1. Sc2O2Se (space group P-3m1): HSEsol theoretical band gap 2.0 eV
2. Mn3Ag2 (space group I4/mmm): PET-OMat-S (machine-learned potential) lowest optical phonon at the zone centre (negative if imaginary) 72.13 cm⁻¹